Calculated properties

Formula  Symmetry  Method  Result
K2PtCl4  P4/mmm  HSE06  theoretical minimum direct energy gap 3.38 eV; theoretical fundamental gap including spin–orbit effects 3.09 eV; theoretical spin-orbit-corrected direct band-gap energy 3.13 eV
yttrium nickel manganese oxide Y₂NiMnO₆  C2/m, no. 12  r2SCAN+U  average volume per atom 11 Å^3/atom